Calculated properties

PW6B95-D3(BJ)//ωB97X-D3(BJ) run on the reactant complex of the gas-phase abstraction In(CH3)3 + O → In(CH2)(CH3)2 + OH, triplet (remark: not checked against measurements) finished: ΔH(298 K) relative to separated reactants = -101.0 kJ mol⁻¹
RPBE//r2SCAN+rVV10 run on ZnF2(110) slab with one more ZnF2 unit, reaction Zn(OCH3)* + F* → ZnF(OCH3)(g) at the added Zn atom (originally bonded to 5 F), periodic surface cell, 1.65 nm² in area (remark: not checked against measurements) finished: desorption energy (E_des) of the etch product = 0.77 eV
rev-vdW-DF2//r2SCAN+rVV10 run on bare MgO(100), etch step CCl4(g) → CCl3 (on 2 Mg) + Cl (on 2 Mg), where the CCl3 is held only through its Cl, with no bond from its C to the surface (CCl4 breaking its C-Cl bond), 1.41 nm² cell (remark: not checked against measurements) finished: ΔE_ads prior to reaction (< 0 when bound) = -0.44 eV
r2SCAN run on amorphous In-Ga-Zn oxide (In:Ga:Zn = 1:3:6), O atom (bonded to 1 Ga and 3 Zn; 3.42 Å from the defect) at interstitial H (charge -1; as a hydroxyl; nearest metals Zn at 2.3 Å, Zn at 2.4 Å, Ga at 2.6 Å, Zn at 2.6 Å and In at 3.0 Å) (remark: such values missed their lab check; a learned potential made the glass; metals trap two of the electrons, and in HSE06 such forms are almost never as stable as charge +1; includes a lasting rearrangement of the glass; the sign means little, as η is near 1) finished: ¹⁷O NMR quadrupolar coupling parameter C_Q = -3.47 MHz, quadrupolar asymmetry = 0.97
HSE06 ΔSCF on r2SCAN geometries run on amorphous In-Ga oxide (In:Ga = 1:2), O atom (neighbours Ga at 1.82 Å (which has 4 O), Ga at 1.83 Å (4 O), In at 2.55 Å (5 O); 2.4 Å from the defect) at interstitial H (charge -1; as H on metal; nearest metals Ga at 1.8 Å, In at 2.0 Å, In at 2.1 Å, Ga at 3.0 Å and Ga at 3.6 Å) (remark: not checked against measurements; a learned potential made the glass; usually not the lowest form at this charge; without the cell's charged background, about 0.2 eV higher per unit of positive charge) finished: ΔBE(O 1s) relative to the O mean in the defect-free film = -0.48 eV
r2SCAN+rVV10 run on amorphous GaF3, reaction Ga(HCOO)2* + F* → Ga vacancy + GaF(HCOO)2(g) at a top Ga atom (originally bonded to 5 F), 1.39 nm² cell (remark: not checked against measurements; one site of one small amorphous model) finished: desorption energy (E_des) of the etch product = 3.21 eV
optB86b-vdW on r2SCAN geometries run on RhSi (rhodium silicide) in Pnma, vacancy-mediated migration of Mg, replacing silicon, paired with a silicon vacancy, b the shortest and c the longest axis (remark: not checked against measurements; activation energies built on it missed their lab check) finished: energy barrier for migration parallel to [010] = 0.98 eV, upper bound on the migration barrier for three-dimensional diffusion = 1.86 eV, highest transition-state energy among the impurity hops, referenced to the ground-state impurity–vacancy complex = 0.43 eV
HSE06 on r2SCAN+rVV10 geometries run on Ga-doped polar orthorhombic ZrO2 (Pca2₁) with Ga on 6.25% of cation sites and charge-compensating vacancies on 1.56% of O sites, film orientation (111), biaxial strain 0%, one Zr30Ga2O63 SQS, switching path: uniform, via tetragonal (remark: not checked against measurements; the reversed state isn't stable) finished: kinetic barrier to reach the tetragonal polymorph = 10.4 meV per formula unit
HSE06-D3(BJ)//r2SCAN+rVV10 run on α-quartz SiO2(0001) with a silanol number of 9.7 OH/nm² (all geminal), etch step (*O)SiF3 + HCl(g) + NH3(g) → *OH + NH3(g) + SiClF3(g) (HCl breaking the last Si-O back bond, with NH3 as the proton's relay; once the site has reacted with 1 HF), simulation box with 1.44 nm² in-plane area (remark: r2SCAN+rVV10 missed its lab check on barriers; a barrierless path may exist; a higher saddle may lie on the way; the saddle covers only a later part of the step; the saddle covers only part of the step) finished: ΔE‡_rev (adsorbed products → TS) = 0.50 eV
r2SCAN-D4//ωB97X-D3(BJ) run on gas-phase dissociative ionization e⁻ + SbH2(NHtBu) → SbH2 + NHtBu⁺ (rearranged) + 2 e⁻ (remark: not checked against measurements) finished: thermochemical threshold Eth(0 K) = 7.14 eV
r2SCAN+rVV10 run on InMe3 adsorbed on bare amorphous HfO2, undissociated, 0.84 molecules/nm² (remark: one small patch, and a learned potential made the glass; at best metastable, as a reacted form is lower in r2SCAN+rVV10) finished: adsorption-induced deformation energy of the surface = 0.98 eV, deformation energy of the adsorbate = 1.23 eV, interaction energy between the deformed adsorbate and the deformed surface = -4.07 eV, dispersion component of the adsorption energy from the nonlocal correlation functional = -0.59 eV
rev-vdW-DF2 run on dissociation of adsorbed HCOOH into adsorbed HCO and OH on Ru(10-15) with 1.8 cyclopentadienyl (Cp) per nm² already adsorbed, slab area 1.69 × 10⁻¹⁴ cm² per cell (remark: this method missed its lab check on clean surfaces' barriers; any barrier to entering the layer is left out) finished: ETS − E(gas-phase reactant) = -0.76 eV